At the MS-PBEl level, neutral antisite Fe on the Co sublattice (Fe$_\text{Co}$) in TiFeCoGa (No. 216) (32-atom supercell, elemental reference states) (remark: doubtful: it includes the strain energy of another functional's geometry) shows a formation energy of 0.54 eV.
At the r²SCAN+D3(BJ) level, a neutral O monovacancy (V$_\text{O}$) (site 2 of 4) in Ba$_{2}$Ru$_{3}$O$_{10}$ (No. 2) (30-atom supercell, elemental reference states) shows a formation energy of 0.98 eV.
At the PET-OMat-S (machine-learned potential) level, a neutral Co vacancy in MgLa2CoC (P4/mmm) (30-atom cell, from the pure elements) shows a formation energy of 3.09 eV.
According to MACE-MPA-0 (machine-learned potential), a neutral O monovacancy (V$_\text{O}$) (5-fold site) in Li$_{3}$BiO$_{4}$ (No. 13) (32-atom supercell, elemental reference states) has a formation energy of 1.96 eV.
At the r²SCAN+rVV10 level, a neutral B monovacancy (V$_\text{B}$) in BaIr$_{2}$B$_{2}$ (No. 139) (25-atom supercell, elemental reference states) (remark: doubtful: it includes the strain energy of another functional's geometry) shows a formation energy of 2.13 eV.
At the PET-OMat-S (machine-learned potential) level, a neutral Ru vacancy in URuGa5 (P4/mmm) (28-atom cell, from the pure elements) shows a formation energy of 1.69 eV.
At the DFT (r2SCAN) level, a neutral As monovacancy (V$_\text{As}$) (site 2 of 4) in Ga$_{5}$Al$_{2}$As$_{4}$Sb$_{3}$ (No. 1) (42-atom supercell, elemental reference states) (remark: doubtful) shows a formation energy of 3.43 eV.
According to DFT-PBEsol, neutral antisite Ru on the P sublattice (Ru$_\text{P}$) in YbRu$_{2}$P$_{2}$ (No. 139) (25-atom supercell, elemental reference states) has a formation energy of 3.47 eV.